We ran PBE on Pt3Cs2Te2Se2 (space group Fmm2, #42) and found that its magnetization M is 0.00 μB/atom.
We ran r2SCAN on LiLa2TaO6 (space group P21/c) and found that its magnetization M is 0.00 μB/atom.
When Zn12Y (space group I4/mmm, #139) is calculated with r²SCAN+rVV10, the magnetization M is 0.00 μB/atom.
When ZrGe2O6 (space group P-31m) is calculated with r2SCAN, the magnetization M is 0.00 μB/atom.